With PBEsol, we obtain for Cd3BeS4 [P-43m] a theoretical direct band gap of 1.709 eV.
With HLE17, we obtain for Zn4MgSe5 [I-4] a theoretical direct band gap of 2.528 eV.
With HSE06+D3(BJ), we obtain for PtSnZrS6 [P3m1] a theoretical direct band gap of 1.871 eV, a G_Hill of 34.62 GPa, a Young's modulus (Voigt–Reuss–Hill average) of 84.69 GPa, an elastic stiffness constant C11 of 176.2 GPa, an elastic stiffness constant C12 of 43.28 GPa and an elastic stiffness constant C13 of 19.76 GPa.
Calculations on InTlSeCl6 [I-4] with GW (G0W0 from HSE06) yield a theoretical direct band gap of 4.312 eV.